Calculated properties

When BInN2 in #122 is calculated with LDA, the E_f is -0.61 eV/atom.
We ran PET-OMAD-S (machine-learned potential) on LaB2C2 in #127 and found that its E_f is -0.35 eV/atom.
We ran LDA on Ti2AlN in P63/mmc (remark: doubtful: it includes the strain energy of another functional's geometry) and found that its E_f is -1.44 eV/atom.
We ran WC on NaPCO in R3m (remark: doubtful: it includes the strain energy of another functional's geometry) and found that its E_f is -0.46 eV/atom.
We ran r2SCAN on ZrPt3 in P63/mmc and found that its E_f is -1.10 eV/atom.
When Al4Cu in #139 is calculated with PET-OMAD-S (machine-learned potential), the E_f is -0.07 eV/atom.
When YB6 in #221 is calculated with r2SCAN+rVV10 (remark: doubtful: it includes the strain energy of another functional's geometry), the E_f is -0.47 eV/atom.
We ran PBE on RuGe2 in #139 (remark: doubtful: it includes the strain energy of another functional's geometry) and found that its E_f is 0.05 eV/atom.
We ran LDA on Sn2Li5 in #166 and found that its E_f is -0.46 eV/atom. When it is measured, the formation enthalpy is -282 kJ/mol, or -0.417 eV/atom (δ).
When RePt in Pmma is calculated with PBEsol, the E_f is -0.08 eV/atom.
We ran PBE on TiW7 in #200 and found that its E_f is 0.09 eV/atom.
When CuAgI2 in #140 is calculated with LDA (remark: doubtful: it includes the strain energy of another functional's geometry), the E_f is 0.07 eV/atom.
We ran PBEsol on WSi in #221 and found that its E_f is 0.05 eV/atom.
We ran PBE on TiTa2N3 in P-6m2 and found that its E_f is -1.48 eV/atom.
We ran PET-OMat-S (machine-learned potential) on AlP3N4 in #215 and found that its E_f is 0.59 eV/atom.
We ran LDA on Al2SeS in #160 and found that its E_f is -0.85 eV/atom.
We ran PET-OMAD-S (machine-learned potential) on MoW7 in #200 and found that its E_f is 0.12 eV/atom.
When Cd4SeTe3 in P-4m2 is calculated with PBEsol, the E_f is -0.41 eV/atom.
When L10 GaTi is calculated with PBEsol, the E_f is -0.52 eV/atom.
We ran r2SCAN+SOC on Ru3Nb2Ti in #123 and found that its E_f is -0.44 eV/atom.
We ran PBEsol on TaTiCN in #123 and found that its E_f is -1.19 eV/atom.
We ran PBE on CdV3N in #221 (remark: doubtful: it includes the strain energy of another functional's geometry) and found that its E_f is -0.35 eV/atom.
When CdSi2 in #164 is calculated with r2SCAN, the E_f is 0.30 eV/atom.
We ran r2SCAN on IrCu in #123 and found that its E_f is 0.27 eV/atom.